{"formula": "Mg6GaSn", "sg": "P4/mmm", "xc": "DFT (r2SCAN)", "n(Sn 5p) per atom summed over filled states": 4.2, "mean energy of the filled tin 5p states measured from the Fermi level [eV]": -2.71}
{"formula": "C6H10ClNO", "sg": "C2/c", "xc": "r2SCAN+rVV10", "n(N 2p) per atom summed over filled states": 3.9, "N 2p-band center vs. VBM (occupied states) [eV]": -4.83, "n(Cl 3p) per atom summed over filled states": 5.2, "Cl 3p-band center vs. VBM (occupied states) [eV]": -2.23}